Calculated properties

compound, symmetry, method, result
Cu3Ag2Au3, Immm, r2SCAN meta-GGA, bare plasma frequency ωpl 7.65 eV; Fermi velocity vF (rms) 11.3 ×10⁵ m/s; product of resistivity and mean free path 9.93 ×10⁻¹⁶ Ω m²; lowest free-carrier plasma energy 7.53 eV; Drude plasma energy (maximum over directions) 7.82 eV; ρ × λ (best axis) 9.54 ×10⁻¹⁶ Ω m²
Y3IrAl3GeSi, P-6, r2SCAN meta-GGA, bare plasma frequency ωpl 2.81 eV; Fermi velocity vF (rms) 4.95 ×10⁵ m/s; product of resistivity and mean free path 31.9 ×10⁻¹⁶ Ω m²; lowest free-carrier plasma energy 2.60 eV; Drude plasma energy (maximum over directions) 3.19 eV; ρ × λ (best axis) 22.2 ×10⁻¹⁶ Ω m²
Cu6AuSi2, C2/m, r2SCAN meta-GGA, bare plasma frequency ωpl 5.84 eV; Fermi velocity vF (rms) 8.37 ×10⁵ m/s; product of resistivity and mean free path 12.5 ×10⁻¹⁶ Ω m²; lowest free-carrier plasma energy 5.18 eV; Drude plasma energy (maximum over directions) 6.31 eV; ρ × λ (best axis) 10.7 ×10⁻¹⁶ Ω m²
Y3Ru2Si3, Cmcm, r2SCAN meta-GGA, bare plasma frequency ωpl 2.25 eV; Fermi velocity vF (rms) 3.10 ×10⁵ m/s; product of resistivity and mean free path 32.5 ×10⁻¹⁶ Ω m²; lowest free-carrier plasma energy 1.78 eV; Drude plasma energy (maximum over directions) 2.90 eV; ρ × λ (best axis) 21.2 ×10⁻¹⁶ Ω m²
Ba3Au8Ga3, C2/m, r2SCAN meta-GGA, bare plasma frequency ωpl 3.36 eV; Fermi velocity vF (rms) 4.46 ×10⁵ m/s; product of resistivity and mean free path 21.9 ×10⁻¹⁶ Ω m²; lowest free-carrier plasma energy 2.60 eV; Drude plasma energy (maximum over directions) 4.08 eV; ρ × λ (best axis) 15.2 ×10⁻¹⁶ Ω m²
Ni4Cu9Al11, Cmmm, r2SCAN meta-GGA, bare plasma frequency ωpl 4.36 eV; Fermi velocity vF (rms) 6.34 ×10⁵ m/s; product of resistivity and mean free path 17.6 ×10⁻¹⁶ Ω m²; lowest free-carrier plasma energy 3.80 eV; Drude plasma energy (maximum over directions) 4.93 eV; ρ × λ (best axis) 14.0 ×10⁻¹⁶ Ω m²
MgRh2Ge, Fm-3m, r2SCAN meta-GGA, bare plasma frequency ωpl 4.42 eV; Fermi velocity vF (rms) 6.36 ×10⁵ m/s; product of resistivity and mean free path 18.2 ×10⁻¹⁶ Ω m²
CaLa5Se8, I-4, r²SCAN+rVV10, bare plasma frequency ωpl 1.43 eV; Fermi velocity vF (rms) 1.85 ×10⁵ m/s; product of resistivity and mean free path 46.6 ×10⁻¹⁶ Ω m²; lowest free-carrier plasma energy 1.40 eV; Drude plasma energy (maximum over directions) 1.48 eV; ρ × λ (best axis) 44.7 ×10⁻¹⁶ Ω m²
AgIn4Ga5, C2, r2SCAN meta-GGA, bare plasma frequency ωpl 6.32 eV; Fermi velocity vF (rms) 9.43 ×10⁵ m/s; product of resistivity and mean free path 12.4 ×10⁻¹⁶ Ω m²; lowest free-carrier plasma energy 5.73 eV; Drude plasma energy (maximum over directions) 7.02 eV; ρ × λ (best axis) 10.8 ×10⁻¹⁶ Ω m²
Ac2RhCl, R-3m, r²SCAN+rVV10, bare plasma frequency ωpl 2.06 eV; Fermi velocity vF (rms) 5.21 ×10⁵ m/s; product of resistivity and mean free path 62.5 ×10⁻¹⁶ Ω m²; lowest free-carrier plasma energy 0.61 eV; Drude plasma energy (maximum over directions) 2.48 eV; ρ × λ (best axis) 43.2 ×10⁻¹⁶ Ω m²
SrPd3P, Cm, r2SCAN meta-GGA, bare plasma frequency ωpl 2.99 eV; Fermi velocity vF (rms) 4.79 ×10⁵ m/s; product of resistivity and mean free path 28.3 ×10⁻¹⁶ Ω m²; lowest free-carrier plasma energy 2.57 eV; Drude plasma energy (maximum over directions) 3.22 eV; ρ × λ (best axis) 23.6 ×10⁻¹⁶ Ω m²
PdPt3In2Te6, P-3m1, r²SCAN+rVV10, bare plasma frequency ωpl 3.35 eV; Fermi velocity vF (rms) 5.49 ×10⁵ m/s; product of resistivity and mean free path 26.6 ×10⁻¹⁶ Ω m²; lowest free-carrier plasma energy 2.61 eV; Drude plasma energy (maximum over directions) 3.67 eV; ρ × λ (best axis) 22.7 ×10⁻¹⁶ Ω m²
BaBi2, P21/m, r²SCAN+rVV10, bare plasma frequency ωpl 1.43 eV; Fermi velocity vF (rms) 4.90 ×10⁵ m/s; product of resistivity and mean free path 126 ×10⁻¹⁶ Ω m²; lowest free-carrier plasma energy 0.85 eV; Drude plasma energy (maximum over directions) 1.89 eV; ρ × λ (best axis) 79.9 ×10⁻¹⁶ Ω m²
PdCu2Au9, P4/mmm, r2SCAN meta-GGA, bare plasma frequency ωpl 7.24 eV; Fermi velocity vF (rms) 10.5 ×10⁵ m/s; product of resistivity and mean free path 10.7 ×10⁻¹⁶ Ω m²; lowest free-carrier plasma energy 7.17 eV; Drude plasma energy (maximum over directions) 7.36 eV; ρ × λ (best axis) 10.6 ×10⁻¹⁶ Ω m²
Cu3Mn3S8, R-3m, r2SCAN meta-GGA, bare plasma frequency ωpl 1.98 eV; Fermi velocity vF (rms) 2.82 ×10⁵ m/s; product of resistivity and mean free path 38.2 ×10⁻¹⁶ Ω m²; lowest free-carrier plasma energy 1.94 eV; Drude plasma energy (maximum over directions) 2.05 eV; ρ × λ (best axis) 35.2 ×10⁻¹⁶ Ω m²
CaRuN3, P2/m, r2SCAN meta-GGA, bare plasma frequency ωpl 2.61 eV; Fermi velocity vF (rms) 2.86 ×10⁵ m/s; product of resistivity and mean free path 23.1 ×10⁻¹⁶ Ω m²; lowest free-carrier plasma energy 1.98 eV; Drude plasma energy (maximum over directions) 3.30 eV; ρ × λ (best axis) 15.3 ×10⁻¹⁶ Ω m²